DFT results

At the DLPNO-CCSD(T)/CBS//B3LYP-D4 plus ωB97M-V/SMD solvation with no outer waters level, [Ti(OH)₄(H₂O)₂](aq) + NH₂OH ⇌ [Ti(NH₂O)(OH)₃(H₂O)](aq) + 2 H₂O (ligand, in any protonation state: hydroxylamine) (remark: not checked against measurements, and ωB97M-V/SMD's mean absolute error on binding constants is 8.1 log units) shows a log_10 K (25 °C) of 8.1. According to LC-ωPBE-D3(BJ)/SMD//B3LYP-D4 with no outer waters, [SiO₂(OH)₂]²⁻ + C₂H₆O₂ ⇌ [SiO₂(C₂H₅O₂)(OH)]²⁻ + H₂O in water (ligand, in any protonation state: ethylene glycol) (remark: not checked against measurements, and ωB97M-V/SMD's mean absolute error on binding constants is 8.1 log units) has a log_10 K (25 °C) of 1.7. At the DLPNO-CCSD(T)/CBS//B3LYP-D4 plus ωB97M-V/SMD solvation with no outer waters level, the ligand exchange [Sn(OH)₆]²⁻ + C₂H₂O₄ → [Sn(C₂O₄)(OH)₄]²⁻ + 2 H₂O in water (ligand, in any protonation state: oxalate) (remark: not checked against measurements, and ωB97M-V/SMD's mean absolute error on binding constants is 8.1 log units) shows a log_10 K (25 °C) of 23.7. At the ωB97M-V/SMD//B3LYP-D4 with no outer waters and a literature proton hydration energy level, the aqueous equilibrium [SbCl(OH)2] + Cl⁻ + H⁺ ⇌ [SbCl2(OH)(H2O)] (remark: not checked against measurements, and ωB97M-V/SMD's mean absolute error on binding constants is 8.1 log units) shows a log_10 K (25 °C) of 4.8 and a ΔrG° at 25 °C of -27.4 kJ mol⁻¹. According to r2SCAN-D4/SMD//B3LYP-D4 with no outer waters, [Ti(OH)₄(H₂O)₂](aq) + C₂H₈O₇P₂ ⇌ [TiO(C₂H₆O₇P₂)(H₂O)₃](aq) + 2 H₂O (ligand, in any protonation state: 1-hydroxyethane-1,1-diphosphonate) (remark: not checked against measurements, and ωB97M-V/SMD's mean absolute error on binding constants is 8.1 log units) has a log_10 K (25 °C) of 15.3. According to PBE0-D3(BJ)/SMD//B3LYP-D4 with no outer waters and a literature proton hydration energy, the addition of H⁺ and Cl⁻ to neutral [AsCl₂(OH)] in water to form [AsCl₃] with elimination of H₂O (remark: not checked against measurements, and ωB97M-V/SMD's mean absolute error on binding constants is 8.1 log units) has a log_10 K (25 °C) of 3.4. According to ωB97M-V/SMD//B3LYP-D4 with 12 explicit outer waters, [Ti(OH)₄(H₂O)₂](aq) + C₃H₇NO₃ ⇌ [Ti(C₃H₆NO₃)(OH)₃(H₂O)](aq) + 2 H₂O (ligand, in any protonation state: L-serinate) (remark: not checked against measurements, and ωB97M-V/SMD's mean absolute error on binding constants is 1.8 log units) has a log_10 K (25 °C) of 7.8 and a ΔrG° at 25 °C of -44.6 kJ mol⁻¹. At the PBE0-D3(BJ)/SMD//B3LYP-D4 with no outer waters level, the ligand-exchange equilibrium [MoO(OH)₄]⁻ + HF ⇌ [MoOF(OH)₃]⁻ + H₂O in water (remark: not checked against measurements, and ωB97M-V/SMD's mean absolute error on binding constants is 8.1 log units) shows a log_10 K (25 °C) of 8.0.